Calculated properties

According to r2SCAN+rVV10, a film of F4̄3m AlAs(100) on C2/c Ba₂ZnO₃(001) has a W_sep of 1.56 J/m², a shortest distance across the interface of 1.72 Å and an interface dipole potential step ΔV of 2.93 eV. At the r2SCAN+rVV10 level, Ir(111) in contact with Ti-terminated PbTiO₃(100) (remark: this method failed a lab check: a work of adhesion's change between two substrates) shows a W_sep of 1.62 J/m², a work of adhesion Wad (at most 2γ_metal) of 1.62 J/m² and a wetting angle of 116 degrees. According to r2SCAN+rVV10, a two-layer Li₂TeO₃ slab has a work of separation W_sep of 0.281 J/m², a shear stiffness Ks of 40.9 GPa/nm and a z_min(upper-layer nuclei) − z_max(lower-layer nuclei) of 2.315 Å. At the r2SCAN+rVV10 level, a film of R3̄m Bi(0001) on P6₃/mmc Zn(0001) shows a W_sep of 0.58 J/m², a shortest distance across the interface of 2.92 Å and a Φ(Bi) − Φ(Zn) of -0.11 eV. At the r2SCAN+rVV10 level, a film of Fd3̄m ZnCr₂O₄(110) on P4̄3m Cu₃NbSe₄(110) shows a W_sep of 1.32 J/m², a shortest distance across the interface of 1.95 Å and an interface dipole potential step ΔV of 0.18 eV. At the r2SCAN+rVV10 level, Cc Ga2Se3(010) on Ia-3 Ho2O3(110) shows a W_sep of 1.46 J/m², a shortest distance across the interface of 1.86 Å and an interface dipole potential step ΔV of 2.46 eV. According to r2SCAN+rVV10, Fm-3m PbSe(110) on C2/m CuNbO3(110) has a W_sep of 0.66 J/m², a shortest distance across the interface of 2.29 Å and an interface dipole potential step ΔV of -1.18 eV. According to r2SCAN+rVV10, a film of Pnma SrIn₂O₄(001) on F4̄3m SiGe(110) has a W_sep of 1.71 J/m², a shortest distance across the interface of 1.68 Å and an interface dipole potential step ΔV of -0.86 eV.